formula  space group  system  method  remark  result
α-Al2O3  R-3c  C on O's site next to interstitial H, charge -1, C1 symmetry, local vibrational mode: the 2nd highest of 4, a bend or wag of H across its bond to C  r²SCAN  -  harmonic wavenumber 1164 cm-1
Si(111) covered with hydrogen except at the reacting site  -  band of the bend of SiH bonded to three Si (2 modes per cell) at the reacting site after the step GeH4(g) → GeH3* + H* (at two neighbouring top atoms (bare Si and bare Si)), 1.2 nm² surface cell  r²SCAN+rVV10  the product may have lower forms  harmonic wavenumber (intensity-weighted mean) 629 cm-1; harmonic wavenumber with D in place of H 469 cm-1